Simulation summary

* amorphous SiO2 with 4.1 OH per nm², reaction O-H* + Mo(C6H6)2 → O-Mo(C6H6)(C6H6·H)* at a full inhibitor layer of (dimethylamino)trimethylsilane (bound by SiMe3(NMe2) + H* → SiC3H9* + C2H7N; 2.8 per nm²), less one molecule per cell,, 1.45 nm² cell: r2SCAN+rVV10 (remark: one patch of a glass that a learned potential made; the slab has a lower form) d(H–C) of the reacting pair at the TS 1.44 Å, d(Mo–O) of the reacting pair at the TS 2.22 Å, d(O–H) of the reacting pair at the TS 1.27 Å, d(Mo–C) of the reacting pair at the TS 2.34 Å